Calculated properties

With r2SCAN + Landauer transport, we obtain for B at the Σ9 (221)[1-10] symmetric tilt boundary in face-centred cubic Rh (interstitial, 1.15 solute atoms per nm²) (remark: this method missed its lab check on pure metals' clean boundaries; may not be converged) a segregation-induced change in GB specific resistance of 0.015 fΩ m², an areal resistance of 0.419 fΩ m², an average reflection probability R of 48.6 % and an area-normalized Landauer conductance of 1.160 ×10¹⁵ S/m². With LAK + Landauer transport, we obtain for Sc segregated at the fcc Ir Σ5 (210)[001] symmetric tilt GB (substituting for Ir, 1.21 solute atoms per nm²) (remark: the same calculation in r2SCAN missed its lab check on pure metals' clean boundaries; may not be converged) a segregation-induced change in GB specific resistance of 0.073 fΩ m², an areal resistance of 0.558 fΩ m², an average reflection probability R of 53.0 % and an area-normalized Landauer conductance of 0.9496 ×10¹⁵ S/m². With PBEsol + Landauer transport, we obtain for interstitial-site C at the 22° asymmetric boundary joining (10 -9 -1 7) and (5 -11 6 7) grain surfaces in Ru (hcp) (site ranked 20 of 101 from the most stable by a learned potential, 0.84 solute atoms per nm²) (remark: the same calculation in r2SCAN missed its lab check on pure metals' clean boundaries) a segregation-induced change in GB specific resistance of 0.003 fΩ m², an areal resistance of 0.670 fΩ m², a mean reflection coefficient for electrons arriving from the (10 -9 -1 7) grain of 50.9 %, a mean reflection coefficient for electrons arriving from the (5 -11 6 7) grain of 52.0 % and an area-normalized Landauer conductance of 0.7675 ×10¹⁵ S/m². Calculations on the bcc-Mo Σ5 (001) twist grain boundary containing P (substituting for Mo, 2.01 solute atoms per nm²) with LAK + Landauer transport (remark: the same calculation in r2SCAN missed its lab check on pure metals' clean boundaries; the solute changed the boundary's structure; may not be converged) yield a segregation-induced change in GB specific resistance of -0.020 fΩ m², an areal resistance of 1.17 fΩ m², an average reflection probability R of 58.2 % and an area-normalized Landauer conductance of 0.4994 ×10¹⁵ S/m². Calculations on S at the Σ17 (410)[001] symmetric tilt grain boundary in fcc Cu (substituting for Cu, 3.79 solute atoms per nm²) with LAK + Landauer transport (remark: the same calculation in r2SCAN missed its lab check on pure metals' clean boundaries; may not be converged) yield a segregation-induced change in GB specific resistance of 0.547 fΩ m², an areal resistance of 0.680 fΩ m², an average reflection probability R of 43.5 % and an area-normalized Landauer conductance of 0.6399 ×10¹⁵ S/m². With PBEsol + Landauer transport, we obtain for P substituting for Al at the Σ11 (113)[1-10] symmetric tilt grain boundary in L12 Al3Sc (0.9 solute atoms per nm²) (remark: the same calculation in r2SCAN missed its lab check on pure metals' clean boundaries; may not be converged) a segregation-induced change in GB specific resistance of -0.070 fΩ m², an areal resistance of 1.65 fΩ m², an average reflection probability R of 48.7 % and an area-normalized Landauer conductance of 0.2950 ×10¹⁵ S/m². Calculations on Si-for-Ni substitution at the (110) twin boundary of MnP-structure NiSi (2.94 solute atoms per nm²) with r2SCAN + Landauer transport (remark: this method missed its lab check on pure metals' clean boundaries; may not be converged) yield a segregation-induced change in GB specific resistance of 0.14 fΩ m², an areal resistance of 1.31 fΩ m², an average reflection probability R of 44.1 % and an area-normalized Landauer conductance of 0.3380 ×10¹⁵ S/m². Calculations on NiAl (CsCl-type) Σ7(321)[-111] STGB with Al substituted for Ni (1.09 solute atoms per nm²) with PBEsol + Landauer transport (remark: the same calculation in r2SCAN missed its lab check on pure metals' clean boundaries; may not be converged) yield a segregation-induced change in GB specific resistance of 0.039 fΩ m², an areal resistance of 0.749 fΩ m², an average reflection probability R of 44.0 % and an area-normalized Landauer conductance of 0.5872 ×10¹⁵ S/m². Calculations on the Co-doped Σ7 (321)[-111] symmetric tilt grain boundary of bcc W (substituting for W, 1.06 solute atoms per nm²) with r2SCAN + Landauer transport (remark: this method missed its lab check on pure metals' clean boundaries; what a magnetic solute adds depends strongly on the functional; the functionals differ on the solute's moment; may not be converged) yield a segregation-induced change in GB specific resistance of 0.060 fΩ m², an areal resistance of 1.24 fΩ m², an average reflection probability R of 50.7 % and an area-normalized Landauer conductance of 0.4099 ×10¹⁵ S/m². With LAK + Landauer transport, we obtain for an interstitial hydrogen impurity at a Σ5 [001](210) symmetric tilt boundary in RuAl (CsCl structure) (2.51 solute atoms per nm²) (remark: the same calculation in r2SCAN missed its lab check on pure metals' clean boundaries; may not be converged) a segregation-induced change in GB specific resistance of 0.28 fΩ m², an areal resistance of 2.22 fΩ m², an average reflection probability R of 74.7 % and an area-normalized Landauer conductance of 0.3361 ×10¹⁵ S/m².